{"formula": "MoVS₄", "sg": "P6̄m2", "case": "point defect Vac_V×, 24-atom simulation cell, with respect to the elemental phases", "xc": "PBE+D3(BJ)", "formation energy [eV]": 5.36}